Computed values

r²SCAN gives K2Ti(BO3)2 in No. 166 a formation energy of -2.72 eV per atom.
r²SCAN gives LiScSi in No. 189 a formation energy of -0.60 eV per atom.
r²SCAN+D4 gives GeAs in P63mc a formation energy of 0.02 eV per atom.
r²SCAN+U+rVV10 predicts that WF3 (tungsten trifluoride) in No. 62 has a formation energy of -2.49 eV per atom.
r²SCAN predicts that Sc3AlC4 in No. 71 has a formation energy of -0.57 eV per atom.
r²SCAN predicts that Ba3CdOs2O9 in No. 164 has a formation energy of -2.10 eV per atom.
r²SCAN+rVV10 gives V2TeO6 in C2/c a formation energy of -2.13 eV per atom.
r²SCAN gives LiSbO3 in C2/c a formation energy of -1.84 eV per atom.
rev-vdW-DF2 predicts that ordered BrClO in No. 74 has a formation energy of 0.14 eV per atom.
r²SCAN+U predicts that Li4Co5O9 in No. 12 has a formation energy of -1.59 eV per atom.
r²SCAN gives NaH2PO4 (sodium dihydrogen phosphate) in No. 43 a formation energy of -1.92 eV per atom. In experiments on NaH2PO4 (P21/c), the formation enthalpy is -1536.8 kJ/mol (298 K).
PBE gives KClO4 (potassium perchlorate) in No. 42 a formation energy of -0.63 eV per atom. As measured, KClO4 (Pnma) has a formation enthalpy of -433.46 kJ/mol (298 K).
r²SCAN+U gives Cs4Fe5O10 in No. 82 a formation energy of -1.65 eV per atom.
r²SCAN+rVV10 predicts that Zr3N3SF in No. 166 has a formation energy of -2.35 eV per atom.
r²SCAN+rVV10 predicts that PtSnTe in No. 29 has a formation energy of -0.58 eV per atom.
PBE predicts that BiVO4 (bismuth vanadate) in No. 154 has a formation energy of -1.96 eV per atom.